Calculated properties

Crystal, Space group, Case, Functional, Remark, Result
"asymmetric Σ17 GB (1 5̄ 5)∥(7̄ 1̄ 1) in bcc Mo, θ = 61.9°, with O on an interstitial site", -, "site ranked 1 of 60 from the most stable by a learned potential, 0.71 solute atoms per nm²", r2SCAN meta-GGA, the solute changed the boundary's structure, smallest distance between an oxygen atom and any molybdenum atom 2.03 Å; net atomic charge of the O solute from Bader analysis -1.24 e; Voronoi volume of the oxygen solute atom 11.4 Å^3
trimolybdenum silicide, #223, "V_Si–O complex, O next to 4 Mo, one Mo atom moved from its own site to a site of Si", r2SCAN meta-GGA, -, closest O-Mo contact 2.04 Å; distance from O to the nearest ideal Mo lattice site (vacant) 1.21 Å